Simulation summary

MoCo2B4 (Immm) by LAK => DOS within ~0.2 eV of E_F 0.262 states/eV per atom
B2 InLa by DFT-PBEsol => DOS within ~0.2 eV of E_F 0.585 states/eV per atom, mean Fermi speed 3.322 10⁵ m/s, Voigt–Reuss–Hill shear modulus 22.08 GPa, Young's modulus (Voigt–Reuss–Hill average) 58.37 GPa, elastic constant C11 65.79 GPa, elastic constant C12 48.83 GPa
ordered Sn0.375Si0.625 (R3m, rhombohedral) by DFT (LDA) (remark: doubtful) => DOS within ~0.2 eV of E_F 0.029 states/eV per atom
TiVGe2Si2 (F222) by DFT-PBEsol => DOS within ~0.2 eV of E_F 0.348 states/eV per atom
NiRuFe2 (R-3m, rhombohedral) by DFT-PBEsol => DOS within ~0.2 eV of E_F 1.170 states/eV per atom, mean Fermi speed 2.923 10⁵ m/s, maximum spin magnetic moment on a single atom 2.164 μB
Zr2HfLi (Pmm2, orthorhombic), uniaxially strained by +1.5% along [001] by SCAN => DOS within ~0.2 eV of E_F 1.162 states/eV per atom, mean Fermi speed 2.582 10⁵ m/s
RuZrGe2Si2 (C2, monoclinic), uniaxially strained by -1% along [010] by DFT-PBEsol (remark: doubtful: the average over energy may be far from the value at the Fermi level itself, and can even change the other way) => DOS within ~0.2 eV of E_F 0.236 states/eV per atom
AlNb6Sb (Pm-3, cubic) by DFT-PBEsol => DOS within ~0.2 eV of E_F 1.331 states/eV per atom
Cu2FCl (P4/mmm), at 4 GPa by AM05 (remark: doubtful) => DOS within ~0.2 eV of E_F 0.035 states/eV per atom
1T-TaS2 (P-3m1, trigonal), at 4 gigapascals by r2SCAN+rVV10 => DOS within ~0.2 eV of E_F 0.461 states/eV per atom, mean Fermi speed 5.718 10⁵ m/s
Si5C4Ge (P3m1), at 8 GPa by GFN1-xTB (tight binding) => DOS within ~0.2 eV of E_F 0.175 states/eV per atom
NbHfCN (R3m, rhombohedral) by DFT-r2SCAN => DOS within ~0.2 eV of E_F 0.325 states/eV per atom, mean Fermi speed 6.773 10⁵ m/s
ordered Sn0.5Ge0.4Si0.1 (R3m, rhombohedral) by r2SCAN+SOC (remark: doubtful) => DOS within ~0.2 eV of E_F 0.053 states/eV per atom
ordered Pd3Ga0.5Al0.5 (P4/mmm, tetragonal), at 1.5 gigapascals by PW91 => DOS within ~0.2 eV of E_F 0.794 states/eV per atom
NiAg (P3m1, trigonal), constrained to the AgCu lattice by DFT-PBEsol => DOS within ~0.2 eV of E_F 1.139 states/eV per atom, mean Fermi speed 2.497 10⁵ m/s, electron spin polarization in an energy window around E_F -66.39 %, maximum spin magnetic moment on a single atom 0.566 μB
ordered Hf0.5Ti0.5Si (Pmc21, orthorhombic) by DFT-r2SCAN => DOS within ~0.2 eV of E_F 0.249 states/eV per atom
Ta2HfVSi2 (Amm2, orthorhombic), at 6 gigapascals by DFT (LDA) => DOS within ~0.2 eV of E_F 0.689 states/eV per atom
Co2Fe (C2/m, monoclinic), biaxially strained by +1.5% in the (001) plane by DFT-PBEsol => DOS within ~0.2 eV of E_F 1.031 states/eV per atom, electron spin polarization in an energy window around E_F -60.88 %, maximum spin magnetic moment on a single atom 2.481 μB, strain energy 3.933 meV/atom, direction-averaged in-plane stress σ_ip (positive for tension) 3.904 GPa
gray antimony (Sb), +2% biaxial strain in (0001), no Poisson relaxation by DFT-PBE (remark: doubtful) => DOS within ~0.2 eV of E_F 0.074 states/eV per atom
HfVN2 (P4/mmm), on the lattice of HfNbN2 by DFT-r2SCAN => DOS within ~0.2 eV of E_F 0.403 states/eV per atom, mean Fermi speed 3.730 10⁵ m/s, electron spin polarization in an energy window around E_F 57.63 %, maximum spin magnetic moment on a single atom 2.016 μB
AuCuTe2 (R-3m, rhombohedral) by LDA (VWN) => DOS within ~0.2 eV of E_F 0.483 states/eV per atom, mean Fermi speed 8.565 10⁵ m/s
NiAuO2 (P-4m2, tetragonal) by TPSS => DOS within ~0.2 eV of E_F 0.613 states/eV per atom
Co3Ru3MoTa (P4mm, tetragonal) by SCAN => DOS within ~0.2 eV of E_F 0.732 states/eV per atom
NiTi2Si (I-4m2, tetragonal) by revPBE => DOS within ~0.2 eV of E_F 0.955 states/eV per atom, mean Fermi speed 2.144 10⁵ m/s